Simulation summary

a-WO3 with 4.1 OH/nm² (W native oxide model), trimethoxy(propyl)silane adsorbed, 1.46 nm² periodic slab, gas held at 10 Pa
functional: transition-state theory on rev-vdW-DF2//r²SCAN+rVV10
remark: not checked against measurements; one patch of a glass that a learned potential made
log10 of the equilibrium fractional coverage of the molecular (non-dissociated) precursor state at 250 °C, ignoring its reactions: -5.8